DFT results

hybrid DFT (HSE06) gives Cr at a substitutional site (Cr_C) in C (carbon) [Fd-3m, no. 227] (charge 0, spin 1, about Td symmetry, nucleus: C with 4 C at 1.50 to 1.56 Å, 2.57 Å from the atom with the most spin, mean of 12 alike) an isotropic ¹³C hyperfine coupling constant of 13.3 MHz, a b(¹³C) (where A∥ = a + 2b) of 1.61 MHz, a site spin magnetisation (Voronoi-cell integration) of 0.015 electrons, a l = 0 projected spin population in the atom's PAW sphere of 0.004 electrons and a p-orbital spin population in the atom's PAW sphere of 0.009 electrons.
DD-PBE0 on HSE06 geometries predicts that Be on the Si site (Be_Si) in 4H-silicon carbide (4H polytype, charge 0, spin 1, on the hexagonal site of Si, about Cs symmetry, nucleus: C with 1 Be at 1.85 Å and 3 Si at 1.86 to 1.88 Å, 3.14 Å from the atom with the most spin) has an isotropic ¹³C hyperfine coupling constant of 14.0 MHz, a b(¹³C) (where A∥ = a + 2b) of 8.58 MHz and a site spin magnetisation (Voronoi-cell integration) of 0.202 electrons.